DFT results

Crystal; System; Method; Remark; Result
CH₃CH₂CH₃* on Ru(101̄5); -; optB88-vdW//rev-vdW-DF2; the same calculation in rev-vdW-DF2 missed its lab check; "adsorption energy (negative if bound) -0.67 eV; formation energy (against CH4(g) and H2(g)) 0.66 eV"
CoF₂* on Co(0001); -; r²SCAN+rVV10//rev-vdW-DF2; the same calculation in rev-vdW-DF2 missed its lab check; "adsorption energy (negative if bound) -2.68 eV; formation energy (against Co(s), HF(g) and H2(g)) -0.75 eV"
SiH₃(NiPr₂) bound to hydroxylated monoclinic HfO₂(1̄11), areal OH densities: terminal 2.3/nm², bridging 2.3/nm²; coverage 0.76 per nm², intact; r²SCAN+rVV10; not checked against measurements; adsorption energy (negative if bound) -1.08 eV
H₂ adsorbed on CsCl-type RuSi(110) with Ru/Si termination; -; RPBE//rev-vdW-DF2; the same calculation in rev-vdW-DF2 missed its lab check; adsorption energy (negative if bound) -0.13 eV
SiH2(NEt2)2 adsorbed on β-Si3N4(0001) with 6.0 NH2 and 6.0 NH per nm²; coverage 0.67 per nm², intact; ωB97M-V//r²SCAN+rVV10; not checked against measurements; adsorption energy (negative if bound) -0.80 eV
acetic acid adsorbed on α-cristobalite SiO2(101) with 2.4 OSiMe3 and 2.4 OH per nm²; coverage 0.61 per nm², intact; HSE06-D3//r²SCAN+rVV10; "not checked against measurements; distant slab atoms move, so it may depend on the cell's size; one of several forms of this termination; at best metastable, as a reacted form is lower in r2SCAN+rVV10"; adsorption energy (negative if bound) -0.81 eV
InCl₃ on bare alpha-Al₂O₃(0001); coverage 0.73 per nm², intact; ωB97M-V//r²SCAN+rVV10; "not checked against measurements; counts from the monomer, though the vapour can be largely dimers"; adsorption energy (negative if bound) -4.90 eV
SiF₄ on the (321) surface of molybdenum precovered with 16.2 silicon atoms per nm²; 1.11 nm² cell; optB88-vdW//rev-vdW-DF2; the same calculation in rev-vdW-DF2 missed its lab check on clean surfaces; "adsorption energy (negative if bound) -0.33 eV; change in adsorption energy from the clean surface (positive if weaker) 0.02 eV"
atomic O on the bare (001) surface of monoclinic ZrO₂; coverage 0.93 per nm²; r²SCAN+rVV10; "not checked against measurements; the surface is metastable, as it has a lower form"; "adsorption energy (negative if bound) -3.00 eV; adsorption energy (against half a free O2 molecule) -0.17 eV"
Ru(C5H5)2 adsorbed on the clean Ta(110) surface; coverage 0.81 per nm², intact; rev-vdW-DF2; "the same calculation in r2SCAN+rVV10 missed its lab check; partly dissociated, with a bond stretched by over 18%"; adsorption energy (negative if bound) -3.45 eV
Si(100)-(2×1) with one H on each dimer atom and adsorbed TaCl₅; coverage 0.85 per nm², intact; ωB97M-V//r²SCAN+rVV10; not checked against measurements; adsorption energy (negative if bound) -0.86 eV
SiHBr₃* on Si-terminated TiSi(210) (cell axes b < c < a); -; rev-vdW-DF2; "this method missed its lab check; some starts fell apart, so it may be short-lived"; "adsorption energy (negative if bound) -1.80 eV; formation energy (against HBr(g), SiH4(g) and H2(g)) -4.09 eV"